DFT results

Q: What does optB88-vdW//rev-vdW-DF2 give for TiI4* on Al-terminated Al3Ti(110) (remark: the same calculation in rev-vdW-DF2 missed its lab check on binding energies)?
A: The Gibbs adsorption energy within the harmonic approximation at 200 °C and 10 Pa is -1.03 eV, the Gibbs adsorption energy within the harmonic approximation at 300 °C and 10 Pa is -0.75 eV and the Gibbs adsorption energy within the harmonic approximation at 400 °C and 10 Pa is -0.48 eV.

Q: What does r2SCAN + Landauer transport give for Mn substituting for Al at the Σ5 (210)[001] symmetric tilt grain boundary in L12 Al3Sc (areal solute density 2.68 atoms/nm²) (remark: this method missed its lab check on pure metals' clean boundaries; what a magnetic solute adds depends strongly on the functional; may not be converged)?
A: The impurity-induced excess boundary resistance (resistance × area) is 0.78 fΩ m², the ASR (area-specific resistance) is 2.32 fΩ m², the mean electron reflectivity is 57.2 % and the specific Landauer conductance (per unit area) is 0.2466 ×10¹⁵ S/m².

Task: estimate the HSE06 result for In adatom on freestanding monolayer 1T-SnS2 (remark: depends on the cell's size; the carrier is lower when delocalised; such values missed their lab check).
Answer: trap level E_t − E_v (0/-1) 2.74 eV, trap depth E_c − E_t (0/-1) -0.22 eV and (0/-1) charge transition level relative to the vacuum level -4.70 eV

Q: What does HSE06 give for the V_Si defect in Si (elemental silicon) (spin state with total moment 0 μB for defect charge 0 and 1 μB for defect charge -1) (remark: the spin is unsure; such energies were too low in their lab check)?
A: The vertical emission energy for radiative capture of an electron by the defect in charge state 0 is 0.15 eV, the E_abs for electron photoemission to the conduction band from q = -1 (vertical) is 0.55 eV, the vertical photoluminescence energy for hole capture at charge -1 is 0.59 eV and the vertical optical ionization energy, hole to the valence band, initial charge state 0 is 0.99 eV.

Task: estimate the PBEsol result for the step along [1-11] on the (110) surface of W (wolfram) (space group Im-3m, cubic) (stepped (5 4 -1) face without reconstruction, monolayer steps, 11.6 Å terrace width, 8-coordinate W atom counting bonds up to 3.28 Å).
Answer: outward displacement from the bulk position normal to the vicinal surface -0.18 Å, mean signed deviation of bond lengths from their bulk values -2.6 % and ε_d − E_F (occupied states only) -2.23 eV

Q: What does r2SCAN+rVV10 give for a slab model of the orthorhombic Pbcn ZrO2 (111) surface (free-standing, 5 cation layers) (H2O adsorbed on both surfaces at 4 per 48 Å² each, indexed to lattice parameters 5.0, 5.6 and 5.2 Å) (remark: not checked against measurements; the Pbcn crystal isn't quite a minimum)?
A: The average metal–oxygen bond distance for surface O bonded to 2 cations is 1.99 Å, the average net atomic charge (Bader) of surface oxygen with 2 cation neighbors is -1.27 e, the average metal–oxygen bond distance for surface O bonded to 3 cations is 2.12 Å, the average net atomic charge (Bader) of surface oxygen with 3 cation neighbors is -1.35 e, the mean surface M–(μ_1-OH) distance is 2.08 Å and the average Bader charge of surface OH bonded to 1 cation is -0.68 e.

Task: estimate the r²SCAN result for migration of the As interstitial in zircon-type ZrSiO4 (path: the lowest for long-range travel along one line, charge -1) (remark: a rival form or path lies close; not checked against measurements).
Answer: minimum eigenvalue of ΔP_ij = P_ij(saddle) − ⟨P_ij(ground state)⟩, averaged over orientations, P being the elastic dipole tensor (positive for expansion) -1.2 eV, second-largest eigenvalue of the migration dipole tensor P_sad − ⟨P_gs⟩, ground state averaged over its orientations, positive sign for dilation 1.4 eV and largest principal value of the saddle-point elastic dipole tensor relative to the orientationally averaged ground-state dipole tensor (positive for lattice expansion) 7.9 eV

Task: estimate the r²SCAN result for Si at the fcc Rh Σ5 (310)[001] symmetric tilt GB (one segregated atom for every 0.91 nm² of boundary) (remark: only its sign was checked against measurements).
Answer: change in Griffith work of interfacial separation per solute atom (Rice-Wang, negative if embrittling), solute kept at the site where cleavage finds it 0.28 eV and change in work of separation per area, solute retained at the site exposed by cleavage 0.05 J/m2